Relaxed structures from a DFT study of Mg on Ga's site next to Sn on Ga's site in Ga2O3 (C2/m)

They can include metastable forms and reference structures, such as a clean host or a free molecule. Learned potentials proposed many of the starting structures, and made any amorphous part.

A periodic cell (Ga66MgO102Sn, charge +1, net moment 1 μB), relaxed in HSEsol:
170
Lattice="-3.3306 -4.5281 -11.1936 -1.3762 -12.0749 5.5968 -10.7897 6.0374 -5.5968" pbc="T T T"
Ga -13.426 -1.507 -15.137
Ga -13.434 1.503 -15.142
O -12.955 -4.53 -13.382
O -12.948 -1.512 -13.383
O -12.962 1.512 -13.385
Ga -10.11 -3.021 -12.845
Ga -10.099 -0.002 -12.847
O -9.119 -4.527 -12.547
O -9.12 -1.514 -12.55
Ga -13.307 -6.034 -12.231
Ga -13.303 -3.018 -12.236
Ga -13.29 0 -12.238
O -11.435 -6.039 -11.552
O -11.425 0.006 -11.554
O -5.355 -4.53 -11.542
O -11.433 -3.021 -11.549
O -7.391 -6.045 -10.855
O -13.484 -7.554 -10.848
O -13.479 -4.529 -10.847
O -7.389 -3.026 -10.846
O -13.471 -1.506 -10.847
Ga -11.632 -10.578 -10.161
Ga -11.627 -7.551 -10.165
Ga -11.613 -4.524 -10.167
Ga -5.513 -3.025 -10.155
Ga -11.612 -1.499 -10.166
Ga -11.605 1.514 -10.153
Ga -5.529 -6.046 -10.147
O -9.724 -7.545 -9.842
O -3.636 -6.043 -9.821
O -9.717 -4.522 -9.813
O -9.722 -1.497 -9.835
O -9.71 1.51 -9.843
Ga -8.777 -9.072 -9.722
Ga -8.724 -6.038 -9.582
Ga -8.739 -3.001 -9.598
Ga -8.739 0.005 -9.529
O -11.956 -12.08 -9.003
O -11.967 -9.069 -9.024
O -5.894 -7.564 -8.985
O -11.982 -6.036 -9.036
O -5.868 -4.529 -9.002
O -11.972 -3.009 -9.024
O -5.862 -1.523 -8.996
O -11.952 0.004 -9.005
O -11.945 3.025 -9.004
O -8.306 -9.144 -7.883
O -8.27 -12.089 -7.759
O -8.219 -6.037 -7.846
O -8.269 -2.938 -7.822
O -8.259 0.029 -7.779
Ga -11.513 -9.056 -7.258
Ga -11.553 -6.083 -7.275
Ga -5.34 -4.526 -7.263
Ga -11.556 -2.986 -7.263
Ga -5.408 -13.585 -7.24
Ga -5.382 -10.57 -7.242
Ga -5.391 -7.545 -7.221
Ga -5.402 -1.508 -7.236
Ga -11.492 0.01 -7.243
Ga -11.484 3.023 -7.243
O -4.41 -12.081 -6.969
O -10.479 -10.552 -6.991
O -4.404 -9.06 -6.966
O -10.537 -7.558 -7.015
O -4.394 -6.042 -6.962
O -10.595 -4.529 -6.993
O -4.399 -3.005 -6.955
O -10.514 -1.511 -6.959
O -10.502 1.513 -6.955
O -10.502 4.532 -6.958
Ga -8.598 -13.615 -6.637
Mg -8.623 -7.548 -6.555
Sn -8.618 -4.525 -6.634
Ga -2.507 -3.015 -6.634
Ga -8.618 -1.44 -6.623
Ga -8.606 1.537 -6.629
Ga -8.626 -10.657 -6.519
O -6.732 -10.567 -5.974
O -6.673 -4.506 -5.954
O -6.732 1.511 -5.95
O -6.73 -13.587 -5.943
O -12.815 -9.064 -5.947
O -6.686 -7.558 -5.913
O -12.826 -6.036 -5.942
O -6.739 -1.513 -5.948
O -8.77 -12.113 -5.208
O -8.761 -9.143 -5.235
O -8.761 -5.988 -5.179
O -2.679 -4.53 -5.249
O -8.781 -2.984 -5.225
O -2.678 -1.506 -5.244
O -8.773 0.007 -5.237
O -8.773 3.02 -5.241
Ga -6.886 -9.06 -4.566
Ga -12.971 -7.545 -4.557
Ga -6.891 0.01 -4.556
Ga -6.896 3.019 -4.557
Ga -6.878 -12.094 -4.536
Ga -6.861 -6.074 -4.529
Ga -6.855 -2.992 -4.53
O -11.066 -7.547 -4.252
O -11.084 -4.515 -4.255
O -4.998 -15.097 -4.231
O -4.988 -12.082 -4.237
O -4.989 -9.066 -4.225
O -4.98 -6.043 -4.221
O -4.976 -3.014 -4.23
O -11.101 -1.49 -4.229
O -4.999 -0.003 -4.233
O -11.085 1.514 -4.228
Ga -10.088 -9.063 -3.954
Ga -4.001 -7.56 -3.951
Ga -3.996 -4.53 -3.955
Ga -3.997 -1.501 -3.954
Ga -4.008 -13.592 -3.943
Ga -4.004 -10.573 -3.941
Ga -10.122 -6.028 -3.917
Ga -10.132 -2.999 -3.924
Ga -10.099 0.009 -3.942
O -7.219 -10.577 -3.413
O -7.253 -7.56 -3.394
O -7.214 -4.522 -3.428
O -7.236 -1.501 -3.404
O -7.242 1.51 -3.41
O -3.531 -13.581 -2.187
O -3.545 -10.567 -2.179
O -9.637 -9.047 -2.19
O -3.542 -7.557 -2.185
O -9.633 -6.029 -2.175
O -3.532 -4.531 -2.197
O -9.626 -3.017 -2.186
O -3.534 -1.508 -2.196
O -3.54 1.497 -2.193
Ga -6.786 -4.525 -1.662
Ga -6.779 -10.565 -1.648
Ga -6.782 -7.546 -1.634
Ga -6.774 -1.508 -1.642
O -5.795 -12.075 -1.358
O -5.799 -9.056 -1.352
O -5.794 -6.031 -1.362
O -11.878 -4.526 -1.37
O -5.788 -3.022 -1.363
Ga -3.889 -6.045 -1.061
Ga -3.881 -3.017 -1.068
Ga -3.903 -12.076 -1.032
Ga -3.913 -9.06 -1.029
Ga -9.986 -7.544 -1.038
Ga -9.988 -4.524 -1.031
Ga -3.888 -0.008 -1.046
O -8.115 -7.549 -0.351
O -8.105 -4.529 -0.361
O -2.045 -9.043 -0.343
O -2.027 -6.035 -0.348
O -2.021 -3.02 -0.347
O -4.052 -4.526 0.318
O -4.068 -10.563 0.36
O -4.076 -7.534 0.364
O -10.158 -6.043 0.352
Ga -2.201 -10.561 1.042
Ga -2.212 -7.536 1.044
Ga -2.181 -4.522 1.037
O -6.379 -9.056 1.374
O -6.401 -6.062 1.351
Ga -5.396 -10.566 1.648
Ga -5.389 -7.554 1.671
O -2.522 -12.073 2.189
O -2.541 -9.048 2.192
O -2.576 -6.014 2.201
Ga -2.076 -12.074 3.954

A periodic cell (Ga66MgO102Sn), relaxed in HSEsol:
170
Lattice="-3.3306 -4.5281 -11.1936 -1.3762 -12.0749 5.5968 -10.7897 6.0374 -5.5968" pbc="T T T"
Ga -13.419 1.509 -15.142
O -12.961 -4.531 -13.386
O -12.957 -1.515 -13.384
O -12.967 1.509 -13.38
Ga -10.116 -3.022 -12.848
Ga -10.108 -0.004 -12.843
O -9.123 -4.527 -12.551
O -9.128 -1.518 -12.555
Ga -13.312 -6.036 -12.23
Ga -13.32 -3.021 -12.237
Ga -13.303 -0.005 -12.235
O -11.435 -6.037 -11.557
O -11.44 -3.023 -11.554
O -11.44 -0.004 -11.551
O -5.35 -4.525 -11.545
O -7.388 -6.035 -10.855
O -13.474 -7.552 -10.847
O -13.484 -4.528 -10.847
O -7.39 -3.024 -10.847
O -13.48 -1.512 -10.845
Ga -11.605 -10.573 -10.154
Ga -11.6 -7.56 -10.161
Ga -5.518 -6.038 -10.15
Ga -11.615 -4.526 -10.172
Ga -5.507 -3.015 -10.162
Ga -11.614 -1.499 -10.17
Ga -11.604 1.514 -10.157
O -9.707 -7.566 -9.848
O -3.62 -6.033 -9.83
O -9.719 -4.525 -9.82
O -9.721 -1.495 -9.84
O -9.718 1.509 -9.824
Ga -8.732 -6.051 -9.591
Ga -8.741 -3.003 -9.601
Ga -8.72 0.009 -9.56
Ga -8.714 -9.08 -9.534
O -11.961 -12.081 -9.003
O -11.966 -9.068 -9.017
O -5.853 -7.541 -8.999
O -11.98 -6.036 -9.04
O -5.854 -4.518 -9.006
O -11.97 -3.009 -9.028
O -5.861 -1.513 -9.006
O -11.962 0.003 -9.009
O -11.955 3.022 -9.004
O -8.204 -6.035 -7.861
O -8.256 -12.098 -7.783
O -8.196 -9.151 -7.822
O -8.273 -2.946 -7.825
O -8.262 0.026 -7.794
Ga -11.485 -9.057 -7.253
Ga -11.561 -6.08 -7.274
Ga -5.335 -4.526 -7.264
Ga -11.55 -2.985 -7.267
Ga -11.496 0.01 -7.25
Ga -5.401 -13.585 -7.241
Ga -5.408 -10.568 -7.246
Ga -5.42 -7.551 -7.224
Ga -5.4 -1.507 -7.248
Ga -11.489 3.023 -7.245
O -4.412 -12.078 -6.968
O -10.505 -10.572 -6.963
O -4.418 -9.06 -6.968
O -10.554 -7.538 -6.991
O -4.402 -6.048 -6.963
O -10.593 -4.529 -6.998
O -4.395 -3.002 -6.958
O -10.511 -1.509 -6.969
O -10.504 1.512 -6.96
O -10.5 4.529 -6.958
Ga -8.603 -13.587 -6.636
Ga -8.596 -10.565 -6.642
Mg -8.602 -7.615 -6.631
Sn -8.615 -4.542 -6.637
Ga -2.503 -3.015 -6.632
Ga -8.615 -1.442 -6.635
Ga -8.609 1.532 -6.638
O -6.669 -4.499 -5.957
O -6.737 -1.513 -5.957
O -6.734 1.506 -5.951
O -6.724 -13.597 -5.949
O -6.712 -10.595 -5.941
O -12.814 -9.064 -5.947
O -6.674 -7.538 -5.887
O -12.833 -6.029 -5.938
O -8.766 -12.099 -5.243
O -8.753 -9.138 -5.211
O -8.755 -5.998 -5.188
O -2.683 -4.529 -5.245
O -8.774 -2.993 -5.23
O -2.679 -1.505 -5.24
O -8.774 0.003 -5.245
O -8.774 3.017 -5.241
Ga -6.889 -12.075 -4.56
Ga -6.9 -9.062 -4.565
Ga -12.97 -7.55 -4.558
Ga -6.892 0.008 -4.563
Ga -6.902 3.02 -4.556
Ga -6.863 -6.083 -4.526
Ga -6.853 -3.001 -4.534
O -11.077 -4.527 -4.258
O -4.988 -15.093 -4.231
O -4.989 -12.085 -4.227
O -4.996 -9.064 -4.213
O -11.074 -7.555 -4.234
O -4.977 -6.036 -4.214
O -4.974 -3.012 -4.233
O -11.081 -1.507 -4.247
O -5 -0.002 -4.23
O -11.083 1.512 -4.241
Ga -10.081 -9.068 -3.956
Ga -3.998 -13.587 -3.943
Ga -4.013 -10.572 -3.942
Ga -4.008 -7.557 -3.944
Ga -10.111 -6.043 -3.928
Ga -3.994 -4.527 -3.941
Ga -10.12 -3.013 -3.927
Ga -3.995 -1.5 -3.946
Ga -10.105 0.005 -3.947
Ga -10.102 3.02 -3.946
O -7.223 -10.579 -3.401
O -7.255 -7.561 -3.381
O -7.207 -4.525 -3.421
O -7.238 -1.503 -3.413
O -7.248 1.505 -3.413
O -3.53 -13.577 -2.182
O -3.546 -10.566 -2.178
O -9.639 -9.048 -2.186
O -3.543 -7.552 -2.18
O -9.634 -6.034 -2.179
O -3.538 -4.526 -2.182
O -9.625 -3.02 -2.186
O -3.538 -1.508 -2.188
O -3.547 1.505 -2.189
Ga -6.778 -10.567 -1.645
Ga -6.779 -7.549 -1.629
Ga -6.771 -4.527 -1.648
Ga -6.777 -1.507 -1.649
O -5.789 -6.038 -1.369
O -11.87 -4.528 -1.369
O -5.787 -3.014 -1.375
O -5.794 -12.076 -1.349
O -5.796 -9.059 -1.345
Ga -3.906 -12.073 -1.027
Ga -3.91 -9.055 -1.029
Ga -9.982 -7.545 -1.036
Ga -3.895 -6.036 -1.034
Ga -9.978 -4.528 -1.03
Ga -3.89 -3.021 -1.037
Ga -3.889 -0.002 -1.045
O -2.025 -6.039 -0.356
O -8.105 -4.529 -0.365
O -2.038 -9.049 -0.348
O -8.113 -7.553 -0.349
O -2.021 -3.015 -0.35
O -4.061 -4.526 0.35
O -4.069 -10.561 0.364
O -4.069 -7.545 0.362
O -10.145 -6.041 0.352
Ga -2.196 -10.568 1.042
Ga -2.195 -7.544 1.039
Ga -2.195 -4.525 1.047
O -6.387 -6.051 1.339
O -6.386 -9.058 1.368
Ga -5.398 -10.562 1.652
Ga -5.397 -7.548 1.656
O -2.524 -12.077 2.191
O -2.523 -9.059 2.188
O -2.514 -6.043 2.182
Ga -2.07 -12.074 3.953
